We ran r2SCAN with a full core hole on an O atom (neighbours Ga at 1.85 Å (which has 3 O), Zn at 1.94 Å (4 O), In at 2.12 Å (6 O); 2.89 Å from the defect) at an O vacancy (charge 0; the missing O was bonded to 1 In, 1 Ga and 1 Zn; nearest metals Ga at 1.6 Å, In at 1.8 Å, Zn at 1.9 Å, Zn at 3.1 Å and Zn at 3.1 Å) in a-InGaZnO<sub>4</sub> (low density, 5.53 g/cc) (remark: such values missed their lab check; a learned potential made the glass; includes a lasting rearrangement of the glass) and found that its shift of the onset of the O K-edge absorption (relative to the same atom without the defect) is -1.11 eV and its shift of the centroid of the O K-edge absorption (relative to the same atom without the defect) is -0.21 eV.